tetragonal CuO in P4₂/mmc, tetragonal, nitrogen-for-oxygen substitution, 6.25% N-doped / AM05 / density of states within about 0.4 eV of the Fermi level 0.528 states/eV per atom
trigonal VMoN₂ in P3m1, trigonal / r2SCAN meta-GGA / density of states within about 0.4 eV of the Fermi level 0.377 states/eV per atom
monoclinic Ti₃WSi₈ in C2, monoclinic / r²SCAN+SOC / density of states within about 0.4 eV of the Fermi level 0.377 states/eV per atom
IrSn2 in Fm-3m, Cd substituting for Sn, 1 in 16 / SCAN / density of states within about 0.4 eV of the Fermi level 0.433 states/eV per atom
Pt5S3Se7 in P3m1, As substituting for Se (site 6 of 7), 1 in 21 / rev-vdW-DF2 / density of states within about 0.4 eV of the Fermi level 0.252 states/eV per atom
rhombohedral Pt₂Bi₃Sb in R3̄, rhombohedral / optB88-vdW / density of states within about 0.4 eV of the Fermi level 0.329 states/eV per atom
rock-salt InN in Fm3̄m, cubic, neutral vacancy on the indium sublattice, 32-atom supercell / GGA-PBE (remark: doubtful) / density of states within about 0.4 eV of the Fermi level 0.377 states/eV per atom
hexagonal Mg₂Sc in P6₃/mmc, hexagonal, cadmium-for-magnesium substitution, 1 in every 16 substituted / GGA-PBEsol / density of states within about 0.4 eV of the Fermi level 1.049 states/eV per atom
rock-salt ZrC, tantalum-for-zirconium substitution, 6.25% Ta-doped / WC / density of states within about 0.4 eV of the Fermi level 0.170 states/eV per atom
hexagonal ordered Pd₂Ge₀.₅Si₀.₅ in P6̄, hexagonal, gallium-for-germanium substitution (site 3 of 3), 1 in every 6 substituted / GGA-PBE / density of states within about 0.4 eV of the Fermi level 0.261 states/eV per atom
trigonal PtTeSe in P3m1, trigonal / revTPSS / density of states within about 0.4 eV of the Fermi level 0.318 states/eV per atom
LaMo6S8 in R-3 / GGA-PBEsol (remark: doubtful: the average over energy may be far from the value at the Fermi level itself, and can even change the other way) / density of states within about 0.4 eV of the Fermi level 0.296 states/eV per atom
D023 ZrAl₃ in I4/mmm, tetragonal, tantalum-for-zirconium substitution, 12.5% Ta-doped / GGA-PBE / density of states within about 0.4 eV of the Fermi level 0.283 states/eV per atom
CsCl-type LiAg in Pm-3m / WC / density of states within about 0.4 eV of the Fermi level 0.286 states/eV per atom
tetragonal Ti₂TaAl₅ in P4/mmm, tetragonal, neutral aluminum on the tantalum site, 32-atom supercell / GGA-PBE / density of states within about 0.4 eV of the Fermi level 0.523 states/eV per atom
CaNiZnP2 in I-4m2, neutral H interstitial, 25-atom cell / GGA-PBEsol / density of states within about 0.4 eV of the Fermi level 0.347 states/eV per atom
CoNiAl2 in P4/mmm / GGA-PBE / density of states within about 0.4 eV of the Fermi level 0.503 states/eV per atom / spin polarisation near the Fermi level 0.09 % / largest spin moment on one atom 0.618 μB
trigonal NbMoSSe₃ in P3m1, trigonal, bromine-for-selenium substitution (site 1 of 3), 1 in every 12 substituted / PBE+D3(BJ) / density of states within about 0.4 eV of the Fermi level 0.386 states/eV per atom
orthorhombic Nb₃Mo₃Al₂ in Pmm2, orthorhombic / GGA-PBEsol (remark: doubtful) / density of states within about 0.4 eV of the Fermi level 0.820 states/eV per atom
NiAs-type FeTe(112̄0) surface, 4.0-Å-thick slab / GGA-PBEsol / density of states within about 0.4 eV of the Fermi level 1.585 states/eV per atom / spin polarisation near the Fermi level -33.11 % / largest spin moment on one atom 2.854 μB
C15 SrPd₂ / DFT-LDA / density of states within about 0.4 eV of the Fermi level 0.470 states/eV per atom
orthorhombic TaWMo₂ in Cmm2, orthorhombic / r2SCAN meta-GGA / density of states within about 0.4 eV of the Fermi level 0.464 states/eV per atom
hexagonal Li₂AuP in P6₃/mmc, hexagonal, magnesium-for-gold substitution, 25% Mg-doped / GGA-PBE / density of states within about 0.4 eV of the Fermi level 0.139 states/eV per atom
cubic ordered Sn₀.₆₂₅Ge₀.₃₇₅ in P4̄3m, cubic, arsenic-for-germanium substitution, 1 in every 12 substituted / r2SCAN meta-GGA / density of states within about 0.4 eV of the Fermi level 0.117 states/eV per atom